Simulation summary

monoclinic zirconium dioxide, platinum-on-zirconium substitution, charge -3, spin 1/2, about C1 symmetry, nucleus: O with 3 Zr at 2.10 to 2.19 Å and 1 Pt at 2.33 Å, 2.33 Å from the atom with the most spin
functional: HSE06
remark: this charge is never the stable one
isotropic part of the ¹⁷O hyperfine tensor: -86.5 MHz
anisotropic ¹⁷O hyperfine coupling constant b (A∥ = a + 2b): -23.7 MHz
¹⁷O quadrupole coupling constant: -1.64 MHz
electric field gradient asymmetry parameter: 0.82
site spin magnetisation (Voronoi-cell integration): 0.148 electrons
N$_s$↑ − N$_s$↓ in the atom's PAW sphere: 0.010 electrons